Crystal	Space group	System	Method	Remark	Result
FeCoSi	P-62m	(10-10) surface, 10.1 Å film	DFT (r2SCAN)	doubtful	work function 4.50 eV
PdAu4Al	Amm2	-	SevenNet-0 (machine-learned potential)	doubtful: it relaxed to a cell whose proportions differ from the given one's by over 8%; without LO-TO splitting	top optical phonon 159 cm⁻¹